We ran MACE-MPA-0 (machine-learned potential) on FePd2Pt2 (Cm) and found that its polycrystalline shear modulus in the Voigt-Reuss-Hill approximation is 71.83 GPa, its Young's modulus (Voigt–Reuss–Hill average) is 192.6 GPa, its highest Γ-point phonon frequency of the simulation cell is 188.0 cm⁻¹, its ΔE_mix vs. I4/m FePt₄ and I4/m FePd₄ is -8.833 meV atom⁻¹, its VRH Poisson's ratio is 0.341 and its speed of sound (longitudinal, polycrystalline) is 4.508 km s⁻¹. When IrLi₄O₄ (#87) is calculated with MACE-MPA-0 (machine-learned potential) (remark: not the ground state; doubtful: it relaxed to a cell whose proportions differ from the given one's by over 8%), the polycrystalline shear modulus in the Voigt-Reuss-Hill approximation is 19.96 GPa, the Young's modulus (Voigt–Reuss–Hill average) is 53.12 GPa, the single-crystal elastic constant C11 is 60.86 GPa, the single-crystal elastic constant C12 is 39.81 GPa, the single-crystal elastic constant C13 is 63.88 GPa and the single-crystal elastic constant C33 is 100.8 GPa.